Crystal, Symmetry, Case, experiment, Theory, Remark, Result
orthorhombic scandium(III) selenide (Sc2Se3), "Fddd, No. 70", interstitial hydrogen atom (H_i), -, "the study of a defect (r2SCAN, against HSE06's band edges)", -, "energy of formation of the defect with the Fermi energy at the gap centre, in the growth limit that favours it 1.41 eV"
ScSbSe3, P21/m, -, -, r2SCAN+rVV10, -, ρ_calc 4.99 g/cm^3; energy above the convex hull of competing phases 46 meV atom⁻¹; atomisation energy per atom 4.11 eV atom⁻¹
orthorhombic La2 Li1 S3, "Pnma, No. 62", -, -, DFT-r2SCAN, -, calculated band gap 0.00 eV
tetragonal Dy5 Zn3, "I4/mcm, No. 140", slab: large, -, DFT-r2SCAN, -, hydrogen adsorption energy calculated with the r²SCAN functional -1.18 eV
hexagonal Pd2 Sr1 Zn3, "P6/mmm, No. 191", (11-21) surface plane, -, DFT-r2SCAN, "on (11−21), S next to Sr, H to Pd", "ΔE‡_diss(H2S*, r²SCAN) 0.19 eV; transition-state energy ETS for dissociative adsorption of H2S (r²SCAN) -0.374 eV"
Mg3MnTe4, P-4m2, -, -, DFT-r2SCAN, -, volume 33.2 Å³/atom
orthorhombic Mg2 O3 Zn1, "Cmc21, No. 36", "(110) surface plane, slab: large", -, the study of adsorption in HSE06+D4 (starting from r2SCAN's structures), at this coverage, ΔE_ads of H (HSE06-D4) 0.828 eV
triclinic Bi15 O48 Sc16 Tc1, "P1, No. 1", -, -, DFT-r2SCAN, -, volume 13.7 Å³/atom
orthorhombic Au1 In1, "Pnma, No. 62", (211) surface plane, -, RPBE, -, surface energy γ 0.37 J m⁻²
rhombohedral C1 Th2, "R-3m, No. 166", (10-17) surface plane, -, r2SCAN+rVV10, -, surface energy γ 1.21 J m⁻²
cubic Be26 Pd1 Se27, "F-43m, No. 216", -, -, HSEsol, -, formation enthalpy -0.90 eV atom⁻¹
antifluorite Rb2Te, Fm-3m, -, -, DFT-r2SCAN, -, magnetic moment per atom 0.00 μB/atom
K3NbTe4, I-43m, (411) surface, -, r2SCAN+rVV10, perhaps lowered by a distortion, surface energy γ 0.32 J m⁻²
trigonal Al2 Ga1 Ti3, "P-3m1, No. 164", (10-11) surface plane, -, DFT-r2SCAN, perhaps lowered by a distortion, surface energy γ 1.62 J m⁻²
CuCd2GaSe4, I-42m, -, -, r2SCAN+rVV10, -, elongation of the equilibrium crystal shape 1.07; flatness of the Wulff construction 1; percentage of total facet area from the dominant form in the equilibrium morphology 54.2 %; mean specific surface energy of the Wulff polyhedron 0.52 J m⁻²; formation energy of a 5 nm nanoparticle -0.518 eV atom⁻¹; equilibrium morphology sphericity 0.93
trigonal As2 Ge2 Se5, "P-3m1, No. 164", -, -, optB86b-vdW, -, ρ_calc 5.60 g/cm^3; energy above the convex hull of competing phases 8 meV atom⁻¹
tetragonal Ag1 Cu2 Sb1 Se4, "I-42m, No. 121", (110) surface plane, -, DFT-r2SCAN, -, surface energy γ 0.30 J m⁻²
Cu2CdSiTeS3, Cm, -, -, DFT-HSE06, -, calculated band gap 1.73 eV
Na2SO3, P-3, -, "density 2.633 g/cm³ (given as specific gravity), cohesive energy 2364 kJ/mol, or 4.0835 eV per atom (298 K)", r2SCAN+rVV10, -, ρ_calc 2.74 g/cm^3; energy above the convex hull of competing phases 64 meV atom⁻¹; atomisation energy per atom 4.17 eV atom⁻¹
monoclinic Sn1 Te2 Y3, "C2/c, No. 15", -, -, r2SCAN+rVV10, -, ρ_calc 6.02 g/cm^3; energy above the convex hull of competing phases -17 meV atom⁻¹; atomisation energy per atom 5.01 eV atom⁻¹; total DOS at the Fermi energy 0.31 per eV per atom
orthorhombic Ac1 Cl4 La3 O4, "Pmm2, No. 25", -, -, r2SCAN+rVV10, -, G 39 GPa; E-modulus 100 GPa
Ni3ZnSi2, P1, -, -, DFT-r2SCAN, -, formation enthalpy -0.43 eV atom⁻¹
rhombohedral Al1 As1 Cd1 S1, "R3m, No. 160", -, -, DD-r2SCANH with spin-orbit coupling, -, calculated band gap 2.41 eV
tetragonal Ta5 W4, "I4/mmm, No. 139", -, -, DFT-r2SCAN, -, calculated band gap 0.00 eV
orthorhombic Be1 Cu2 Sn1 Te4, "Pmn21, No. 31", -, -, DFT-HSE06, -, calculated band gap 0.40 eV
Nd2SiS, I41/amd, (001) surface, -, DFT-r2SCAN, "on (001), C next to Nd, H to Nd and Si", "DFT-r2SCAN reaction barrier for CH4 dissociation starting from the free molecule and clean surface 1.306 eV; ΔE‡_diss(CH4*, r²SCAN) 1.46 eV; transition-state energy ETS for dissociative adsorption of CH4 (r²SCAN) 1.31 eV; r2SCAN energy of CH4 fragments coadsorbed on neighboring sites 0.97 eV"
orthorhombic Au2 Pd1 Ti1, "Pmmn, No. 59", -, -, DFT-r2SCAN, -, formation enthalpy -0.48 eV atom⁻¹
orthorhombic Cu1 Ga2 Gd1, "Cmcm, No. 63", -, -, BEEF-vdW, -, maximum local moment m_max 6.99 μ_B; μ0M 1.11 T; absolute DOS spin polarization at EF 8 %; energy of the lowest non-ferromagnetic order relative to the ferromagnetic state 9 meV per magnetic atom
PbY2Te4, C2/m, -, -, DFT-HSE06, -, calculated band gap 1.97 eV
monoclinic Bi4 La2 O9, "C2, No. 5", -, -, "r2SCAN, of the electrons alone, at long wavelengths", -, birefringence Δn 0.091; optical refractive index 2.345
hexagonal Ir2 Si3, "P63/mmc, No. 194", (20-21) surface plane, -, DFT-r2SCAN, -, surface energy γ 1.53 J m⁻²
sulvanite-type copper vanadium telluride, -, "neutral tellurium vacancy (Vac_Te), at the Te-rich extreme", -, r2SCAN+rVV10, -, energy of formation 3.50 eV